First-principles data

Within GGA-PBE, In2GaAlSe6 in R3 is found to have a volume of 24 Å³/atom.